{"compound": "Ga7InO12", "space_group": "P-1", "system": "calculated at 300 K", "method": "DFT (r2SCAN)", "phonon thermal conductivity along the a axis [W/mK]": 9.7, "κph ∥ b [W/mK]": 10, "LTC along the c-axis [W/mK]": 12}
{"compound": "BaO8SrW2", "space_group": "I-4m2", "method": "DFT (r2SCAN)", "largest longitudinal piezoelectric stress constant [C/m²]": 0.05, "longitudinal d_max [pC/N]": 1.4, "largest shear piezoelectric modulus d [pC/N]": 3.6, "hydrostatic charge coefficient dh (absolute value) [pC/N]": 0.0, "longitudinal piezoelectric g constant maximised over direction [mV m/N]": 23.6, "largest squared electromechanical coupling coefficient for thickness vibration [%]": 0.0}
{"compound": "Zn3As2O6 (zinc orthoarsenite)", "space_group": "Pbam", "method": "DFT (r2SCAN)", "vibrational frequency with the highest IR intensity [cm-1]": 670, "intensity of the strongest IR band [km/mol]": 773, "combined IR intensity of all vibrational modes [km/mol]": 5659, "highest polar LO phonon frequency [cm-1]": 782}
{"compound": "MoW7", "space_group": "Im-3m", "method": "DFT (r2SCAN)", "mean force-constant self-term for W [N/m]": 293, "mean force-constant self-term for Mo [N/m]": 277}
{"compound": "Na2ZnGe2S6", "space_group": "Cc", "system": "electrons", "method": "HSE06 + spin-orbit coupling", "thermoelectric power at 300 K and a carrier density of 1e+18 cm⁻³ [uV/K]": -519, "thermoelectric power at 300 K and a carrier density of 1e+19 cm⁻³ [uV/K]": -322, "thermoelectric power at 300 K and a carrier density of 1e+20 cm⁻³ [uV/K]": -143, "thermoelectric power at 300 K and a carrier density of 1e+21 cm⁻³ [uV/K]": -20}
{"compound": "Zn(N3)2 (zinc diazide)", "space_group": "C2", "method": "DFT (r2SCAN)", "calculated Eg (direct) [eV]": 4.00}
{"compound": "ZnSe", "space_group": "R3m", "method": "DFT (r2SCAN)", "ε(0)": 9.3, "measured": "ZnSe (F-43m): static permittivity = 9.2 (300 K)"}
{"compound": "TaCrP", "space_group": "Pnma", "method": "DFT-PBEsol", "current-weighted average electron MFP ⟨ℓ⟩ at 300 K [nm]": 2.4, "net majority-spin polarisation of the electric current [%]": -33}
{"compound": "CoFe4O8Zn", "space_group": "F-43m", "method": "r²SCAN+U", "one-dimensional rms displacement of Zn atoms at 0 K [angstrom]": 0.040, "one-dimensional rms displacement of Co atoms at 0 K [angstrom]": 0.040, "one-dimensional rms displacement of Fe atoms at 0 K [angstrom]": 0.039, "one-dimensional rms displacement of O atoms at 0 K [angstrom]": 0.052}
{"compound": "YbBi2O4Cl", "space_group": "P4/mmm", "method": "r²SCAN and HSE06", "high-frequency dielectric constant": 4.88, "ε_ion": 16.8, "refr. index": 2.21, "linear birefringence": 0.131, "reflectivity below the band gap": 0.142, "high-frequency polarizability α∞ [Å³ per formula unit]": 17.7}
{"compound": "KGa2Cl7", "space_group": "Pna21", "method": "r²SCAN+rVV10", "gravimetric heat capacity at constant volume (298 K) [J/g·K]": 0.541}
{"compound": "Ba2N3Ta", "space_group": "C2/c", "system": "calculated at 600 K", "method": "DFT (r2SCAN)", "phonon thermal conductivity along the a axis [W/mK]": 1.4, "κph ∥ b [W/mK]": 0.96, "LTC along the c-axis [W/mK]": 1.0}